Computed values

- Sr2Pd3Cu [#194]: r2SCAN plasma energy ħω_p 3.07 eV, Fermi velocity vF (rms) 4.54 ×10⁵ m/s, resistivity–mean free path product (ρλ) 25.2 ×10⁻¹⁶ Ω m², minimum plasma energy ħω_p 2.93 eV, ωp,max 3.32 eV, ρ × λ (best axis) 20.4 ×10⁻¹⁶ Ω m²